Ti2MnCo (Fm-3m); PBE; DOS within ~0.4 eV of EF 0.544 states/eV per atom
W7Mo (P-4m2), zirconium replacing tungsten (ZrW) (site 2 of 3), doped with 3.57% zirconium; LAK; DOS within ~0.4 eV of EF 0.386 states/eV per atom
Zr6CN5 (P-3m1); AM05; DOS within ~0.4 eV of EF 0.298 states/eV per atom
PtCuAl4 (I422), tin replacing aluminum (SnAl), 1 of 16 replaced; PBEsol; DOS within ~0.4 eV of EF 0.350 states/eV per atom
NbSiC2 (R3m), neutral vacant niobium site (VNb), periodic cell with 28 atoms; PBEsol (remark: doubtful); DOS within ~0.4 eV of EF 0.271 states/eV per atom
B2 PdCu (Pm-3m), neutral vacant copper site (VCu), periodic cell with 32 atoms; r²SCAN (remark: doubtful); DOS within ~0.4 eV of EF 0.658 states/eV per atom
Nb2VTiN4 (P-3m1), neutral vacant vanadium site (Va_V), periodic cell with 32 atoms; PBEsol; DOS within ~0.4 eV of EF 0.519 states/eV per atom; spin polarisation near the Fermi level 7.32 %; total spin moment ms of the cell 2.308 μ_B; maximum site-projected spin moment 0.489 μ_B
Zr4RuPt3Si4 (Pm); PBE; DOS within ~0.4 eV of EF 0.517 states/eV per atom
h-ZrRuP (P-62m), arsenic replacing phosphorus (AsP) (next to 3 Ru and 6 Zr), doped with 11.1% arsenic; r²SCAN; DOS within ~0.4 eV of EF 0.480 states/eV per atom
Ti (Fm-3m), neutral Ti interstitial, 27-atom cell; revTPSS; DOS within ~0.4 eV of EF 1.534 states/eV per atom
Mo3ReS7Te (P3m1), neutral Re-on-Mo antisite (site 1 of 3), 36-atom cell; rVV10; DOS within ~0.4 eV of EF 0.401 states/eV per atom
AgTe3 (Im-3m); PBE (remark: doubtful); DOS within ~0.4 eV of EF 0.448 states/eV per atom